- P in place of Al at the Σ = 5 (310) symmetric tilt grain boundary (tilt axis [001]) in θ-CuAl₂, area per solute atom of 0.91 nm²: DFT-PBEsol (remark: not checked against measurements) energy change on moving the solute from a substitutional site in bulk CuAl₂ to the most stable segregation site -0.49 eV